Sr2ZnNpS5 (Cmc21) by r2SCAN meta-GGA → electron band mass 12.00 mₑ
C$_{15}$H$_{13}$FN$_{2}$S (P$\bar{1}$) by r2SCAN+rVV10 → electron band mass 7.20 mₑ
BaGeRuO$_{6}$ (P312) by r2SCAN meta-GGA → electron band mass 4.80 mₑ
PuSnCl$_{5}$ (P2$_{1}$/m) by r2SCAN+rVV10 → electron band mass 13.00 mₑ
C$_{10}$H$_{6}$F$_{3}$LiN$_{6}$ (P$\bar{1}$) by r2SCAN+rVV10 → electron band mass 26.00 mₑ
zinc indium sulfide (ZnIn$_{2}$S$_{4}$) (P6$_{3}$mc) by r2SCAN+rVV10 → electron band mass 0.18 mₑ
AgRe$_{2}$O$_{8}$ (P$\bar{1}$) by r2SCAN+rVV10 → electron band mass 15.00 mₑ
gallium fluoride (GaF$_{3}$) (Im$\bar{3}$) by r2SCAN meta-GGA → electron band mass 0.50 mₑ
BaVAs$_{2}$O$_{8}$ (P2$_{1}$/c) by r2SCAN+U → electron band mass 32.00 mₑ
MgGe$_{2}$Te$_{3}$ (Immm) by r2SCAN+rVV10 → electron band mass 0.21 mₑ
ZnBeSe$_{2}$ (Pmn2$_{1}$) by r2SCAN meta-GGA → electron band mass 0.22 mₑ
CaSiCl (R$\bar{3}$m) by r2SCAN+rVV10 → electron band mass 0.30 mₑ
Rb4CuCd3F12 (I4/mmm) by r2SCAN meta-GGA → electron band mass 30.00 mₑ
EuY2TaO7 (Cmcm) by r2SCAN meta-GGA → electron band mass 25.00 mₑ
La$_{3}$AgSnSe$_{7}$ (P6$_{3}$) by r2SCAN+rVV10 → electron band mass 0.89 mₑ
Sn$_{2}$As$_{2}$Te$_{5}$ (P$\bar{3}$m1) by r2SCAN+rVV10 → electron band mass 0.11 mₑ
Li$_{4}$CrRhO$_{6}$ (P1) by r2SCAN+U → electron band mass 9.50 mₑ
In$_{3}$IBr$_{2}$ (I4/mmm) by r2SCAN+rVV10 → electron band mass 0.31 mₑ
La$_{3}$YTi$_{4}$O$_{14}$ (R$\bar{3}$m) by r2SCAN meta-GGA → electron band mass 1.30 mₑ
CsCdNpS$_{3}$ (Cmcm) by r2SCAN+rVV10 → electron band mass 1.20 mₑ
Na$_{4}$NdSm$_{3}$Se$_{8}$ (R$\bar{3}$m) by r2SCAN+rVV10 → electron band mass 0.52 mₑ
CaYO$_{2}$Cl (C2/m) by r2SCAN meta-GGA → electron band mass 0.47 mₑ
MgMo$_{2}$O$_{4}$ (Cm) by r2SCAN+U → electron band mass 2.80 mₑ
CsRbAgAs (P21/m) by r2SCAN+rVV10 → electron band mass 0.40 mₑ